PET-MAD (a learned potential) predicts that the Cu Σ27(115) GB with C segregated to both interstitial position 1 and the large-volume substitutional site has a grain boundary segregation energy per defect of -1.22 eV, a boundary energy γ of -1.57 J m-2 and a grain boundary expansion of 1.20 angstrom.

PET-MAD (a learned potential, grain ang: 18, relaxed ang: 12) gives a (10-14) grain boundary in Ru with S in hole 1 a grain boundary segregation energy per defect of -1.70 eV and a grain boundary expansion of 0.549 angstrom.

a tunnelling model on HSE06 with spin–orbit coupling predicts that S_Si on the film side of the a-Ti0.50(Si,Ge)0.50/Si0.5Ge0.5 contact (wide sample 3, site 7, neighbors: 7 Ti + 2 Ge + 1 Si) has a log₁₀ of the contact resistance-area product in Ω·cm² of -8.79.

LDA (VASP, on a learned potential's structure) gives the Ir Σ11(113) GB with P substituted at its most open site a grain boundary segregation energy per defect of -1.39 eV and a boundary energy γ of -1.20 J m-2.

PET-MAD (a learned potential) gives Si diffusion across the Si²⁺-O-Si⁴⁺ bridge with its Si²⁺ replaced by Pb at the SiO2/Si(001) interface (model A, site 17, Si-O-Si bond angle 144°) a formation energy with respect to the atom in crystalline silicon of 1.06 eV and a hop reaction energy (E_FS − E_IS) of 2.31 eV.

r2SCAN (VASP, relaxed) predicts that the Si(+1)–O–Si(+4) diffusion step for Ge at crossing 16 (140° Si–O–Si angle) of the model D Si(110)–SiO2 boundary has a formation energy with respect to the atom in crystalline silicon of 3.06 eV and a hop reaction energy (E_FS − E_IS) of 0.112 eV.

r2SCAN (VASP, relaxed) gives Al_Ge at the a-Ti0.50(Si,Ge)0.50/Si0.5Ge0.5 interface (layer 1, site 2, neighbors: 3 Ti + 2 Ge + 1 Si, sample 10) a dopant segregation energy referenced to the bulk of -0.282 eV, a ΔΦ_Bn of 0.0881 eV and an extra volume due to the impurity atom of -1.35 Å3.

HSE06 with spin–orbit coupling gives wide sample 1 of the Si0.5Ge0.5/amorphous Ti0.50(Si,Ge)0.50 interface with Ga in place of Si at site 1 of layer 3 (surrounded by 2 Ge and 2 Si) a dopant segregation energy referenced to the bulk of -0.311 eV and a ΔΦ_Bn of 0.281 eV.

OrbMol (a learned potential, on PBE0 structures) predicts that the insertion of Al(NH2) into the H3Si–SiH3 bond has an insertion barrier relative to separated reactants of 129.06 kJ mol⁻¹, a ΔE_rxn of -84.72 kJ mol⁻¹ and a S–T gap of the attacking species of 130.87 kJ mol⁻¹.

PET-MAD (a learned potential) gives O* on the Th(111)-supported W monolayer an O chemisorption energy at 1/4 ML of -9.08 eV, an adsorption energy of oxygen on increasing the coverage from 1/4 to 1/2 ML of -4.42 eV, a ΔE_ads(O, 1/2 → 1 ML) of -3.99 eV and a ν(O–surface) at 1/4 ML coverage of 321 cm^-1.

r2SCAN (VASP, relaxed) predicts that the B-doped a-Zr0.50Si0.50/Si contact (sample 3, dopant on Si site 1 in plane 3, with 4 Si neighbors) has a dopant segregation energy referenced to the bulk of -0.469 eV, a ΔΦ_Bn of 0.550 eV and an extra volume due to the impurity atom of -11.2 Å3.

BEEF-vdW (Quantum ESPRESSO) gives oxygen on a monolayer of Ru on Rh on Ru(0001) an O chemisorption energy at 1/4 ML of -2.92 eV, an adsorption energy of oxygen on increasing the coverage from 1/4 to 1/2 ML of -2.39 eV and a ΔE_ads(O, 1/2 → 1 ML) of -1.81 eV.

PET-MAD (a learned potential) gives Ba hopping along O-Si⁴⁺-O at a Si(111)/SiO2 interface, model A (around 1: Si-O-Si 117° and 117°) at -2.4% strain a formation energy with respect to the atom in crystalline silicon of -7.43 eV and a hop reaction energy (E_FS − E_IS) of 3.65 eV.

BEEF-vdW (VASP, free layers: 2, k points: 12, layers: 6, spin orbit: False) gives an oxygen adlayer on Os(0001) an O chemisorption energy at 1/4 ML of -2.57 eV, an adsorption energy of oxygen on increasing the coverage from 1/4 to 1/2 ML of -1.93 eV, a Δφ(θ = 1/4 ML) of -0.07 eV and a ν(O–surface) at 1/4 ML coverage of 494 cm^-1.

PET-MAD (a learned potential, grain ang: 20, relaxed ang: 15) gives the Cu Σ5(310) STGB a grain boundary expansion of 0.307 angstrom.

a tunnelling model on HSE06 (VASP, unrelaxed) predicts that wide sample 10 of the Si0.5Ge0.5/amorphous Ti0.50(Si,Ge)0.50 interface with P in place of Si at site 1 of layer 3 (surrounded by 1 Ge and 3 Si) has a log₁₀ of the contact resistance-area product in Ω·cm² of -9.06.

DFT-HSE06 gives Al diffusion via the O-Ge-O path (Ge on the Si⁴⁺ site) in a-SiO2 (model A, q = +1, around 76, ∠Si-O-Si = 137° and 158°) an E_f (relative to the atom in c-Si and the same-charge host) of -4.23 eV, a hop reaction energy (E_FS − E_IS) of 0.326 eV and a migration barrier of 1.47 eV.

r2SCAN (Psi4) predicts that the insertion of B(OH) into the H3Si–SiH3 bond has a ΔE_rxn of -191.38 kJ mol⁻¹ and a S–T gap of the attacking species of 242.30 kJ mol⁻¹.

r2SCAN (our DFT code, relaxing) gives a Σ13(510) Mo grain boundary with S and O at interstitial sites 1 and 2, respectively, in a 2-fold supercell a grain boundary segregation energy per defect of -2.81 eV, a grain boundary expansion of 0.549 angstrom and an area-specific resistance of 0.9827 fΩ m².

r2SCAN (VASP, relaxed) gives As for Si in plane 2 (site 1, with 4 Si as neighbours) at a contact of amorphous Ti0.50Si0.50 on Si, sample 14 a dopant segregation energy referenced to the bulk of -0.602 eV, a ΔΦ_Bn of -0.0776 eV and an extra volume due to the impurity atom of 2.49 Å3.

a tunnelling model on HSE06 with spin–orbit coupling gives the As-doped a-Y0.33Si0.67/Si contact (sample 4, dopant on Si site 1 in plane 1, with 4 Si neighbors) a log₁₀ of the contact resistance-area product in Ω·cm² of -8.99.

PET-MAD (a learned potential, unrelaxed) gives As for Si in plane 1 (site 1, with 1 Co and 3 Si as neighbours) at a contact of amorphous Co0.50Si0.50 on Si, sample 2 a dopant segregation energy referenced to the bulk of -0.252 eV.

BEEF-vdW (VASP, free layers: 2, k points: 12, layers: 4) predicts that oxygen adsorbed on Fe(110) strained by +6% has an O chemisorption energy at 1/4 ML of -3.24 eV and a ν(O–surface) at 1/4 ML coverage of 429 cm^-1.

PET-MAD (a learned potential) predicts that a Σ19(331) grain boundary in Cu with C in hole 1 and S for its tight atom, in a 2-fold cell has a grain boundary segregation energy per defect of -0.449 eV and a grain boundary expansion of 0.904 angstrom.